Calculations on cubic SrIrSi [#198] with r2SCAN yield an energy of formation of -0.79 eV/atom.

Calculations on tetragonal TiTa2Os5 [#123] with PBE yield an energy of formation of -0.09 eV/atom.

With HSEsol, we obtain for Sc2IBr2 [C2/m] an energy of formation of -1.48 eV/atom.

Calculations on Cs2MnCl4 [I4/mmm] with PBE yield an energy of formation of -1.68 eV/atom. In experiments on Cs2MnCl4 (phase not stated), the formation enthalpy is -333.8 kcal/mol (298 K, solution calorimetry).

Calculations on orthorhombic SrDy2O4 [#62] with HSE06 yield an energy of formation of -3.44 eV/atom.

With PBE, we obtain for cubic SrTiO3 [#221] (NM calculation) an energy of formation of -3.14 eV/atom. In the lab, SrTiO3 (perovskite, Pm-3m) shows a formation enthalpy of -397 kcal/mol (298 K).

With PBE, we obtain for tetragonal ZrAl2Si [#139] an energy of formation of -0.46 eV/atom.

With r2SCAN+U, we obtain for trigonal MnPdF6 [#149] an energy of formation of -2.05 eV/atom.